First-principles data

Calculations on AlInN2 (aluminum indium nitride) (P3m1, No. 156) with SevenNet-0 (machine-learned potential) yield an average volume per atom of 13.3 Å3/atom. With PET-OMat-S (machine-learned potential), we obtain for Sc3In2N5 (scandium indium nitride) (R-3m, No. 166) a frequency of the lowest Γ-point optical mode (negative values denote imaginary frequencies) of 79.53 1/cm. Calculations on InAlSb2 (indium aluminum antimonide) (R3m, No. 160) (+1.5% biaxial strain in the (0001) plane) with PBE yield an electron effective mass m* of 0.03 m0. Calculations on PtNi3Ge4 (platinum nickel germanide) (Pm, No. 6) (+2.25% biaxial strain in the (100) plane) with PBEsol yield an average volume per atom of 14.2 Å3/atom. Calculations on Ge4Si3C (Cm, No. 8) (-2.4% biaxial strain in the (001) plane) with GFN1-xTB (tight binding) yield a calculated VBM–CBM gap of 0.00 eV. Calculations on Si5GeN8 (Pm, No. 6) (+4.5% biaxial strain in the (001) plane) with PBE yield an average volume per atom of 11.6 Å3/atom. Calculations on ZrSi3C2Ge2 (R3m, No. 160) (at 4 GPa) with PBEsol yield a change in cell volume of -3.133 %. Calculations on Cu6GaBi (P-6m2) (+1% biaxial strain in the (0001) plane) with AM05 yield a density of states within about 0.2 eV of the Fermi energy of 0.301 states/eV per atom. Calculations on intermetallic Au3Bi3In2Sn (P3m1, No. 156) with PBE yield a lattice constant a of 4.827 Å, a c of 12.26 Å, a density ρ of 10.51 g cm⁻³, a mean distance to the closest neighbouring atom of 2.934 Å, a minimum first-shell coordination distance d_min of Au of 2.833 Å and a longest Au bond length in the first coordination shell of 3.252 Å. With PET-OMat-S (machine-learned potential), we obtain for intermetallic MnCr2Co (P3m1, No. 156) an average volume per atom of 11.2 Å3/atom. Calculations on PbZrO3 (lead zirconium oxide) (Pm-3m, No. 221) (at 5 GPa) with r2SCAN yield a VRH Poisson's ratio of 0.295, a longitudinal sound velocity v_l (polycrystalline) of 6.175 km s⁻¹, an isotropic aggregate V_S of 3.328 km s⁻¹ and a θ_D from the mean sound velocity of 458.9 K. With MACE-MPA-0 (machine-learned potential), we obtain for HfTiN2 (P4/mmm) an average volume per atom of 10.8 Å3/atom.